DFT results

Formula  Case  Functional  Remark  Difference in gas-referenced transition-state energy between the covered and clean surfaces (covered − clean) [eV]
reaction MoCp(CO)2(NO)* → MoCp(CO)(NO)* + CO* on Mo(110) precovered with 1.7 (Cp) per nm²  periodic surface cell of 1.75 square nanometres  rev-vdW-DF2  this method missed its lab check on clean surfaces' barriers; the clean surface's value is doubtful  -0.22
reaction Ru(C2H5)Cp(CO)2* → Ru(cyclo[CCHCHCHCH])(C2H5)(CO)2* + H* on Ru(0001) precovered with 10.1 O per nm²  periodic surface cell of 1.59 square nanometres  r²SCAN+rVV10//rev-vdW-DF2  the same calculation in rev-vdW-DF2 missed its lab check on clean surfaces' barriers; it binds differently on the clean surface  2.89